Computed values

Within HISS, an O vacancy with added S near the interface of amorphous SiO2 on amorphous InGaZnO4 (model 2) (6.6 Å into the amorphous InGaZnO4 from interface 1) (remark: one site in one model; not checked against measurements) is found to have an energy required to remove the S atom to a free neutral atom at fixed defect charge +1 of 4.03 eV, an energy required to remove the S atom to a free neutral atom at fixed defect charge 0 of 5.44 eV and a dissociation energy for release of a free S atom, E_F = E_CBM of a-InGaZnO4 of 5.44 eV. Within HSE, oxygen-vacancy–sulfur complex near the interface of an amorphous Al2O3 film on amorphous InGaZnO4 (2.4 Å into the a-InGaZnO4 from interface 1) (remark: one site in one model; a nearby site is lower; a lower state of another sort isn't counted; a lower structure may be missing; not checked against measurements) is found to have a dissociation energy for release of a free S atom, E_F = E_CBM of a-InGaZnO4 of 4.73 eV.